Calculated properties

When AlH(CH3) adsorbed on Al/Ir-terminated IrAl(110) precovered with 7.8 CH3 per nm² (1.02 nm² cell) is calculated with rev-vdW-DF2 (remark: this method missed its lab check on clean surfaces; the surface itself rearranges; the layer rearranges into a higher form than its reference, and a lower one may exist; a bond is so stretched that an adsorbate may be little more than its pieces), the change in adsorption energy relative to the clean surface (positive = weaker binding) is 1.93 eV. When an O atom (bonded to 3 In and 1 Zn; 3.96 Å from the defect) at interstitial H (charge -1; as a hydroxyl; nearest metals Zn at 2.4 Å, Zn at 2.5 Å, In at 2.7 Å, In at 2.8 Å and In at 3.0 Å) in a-InZnO (In:Zn = 2:1) is calculated with r2SCAN (remark: such values missed their lab check; a learned potential made the glass; metals trap two of the electrons, and in HSE06 such forms are almost never as stable as charge +1; includes a lasting rearrangement of the glass; the sign means little, as η is near 1), the C_Q (e²qQ/h) of ¹⁷O is -3.46 MHz and the η (EFG) is 0.95.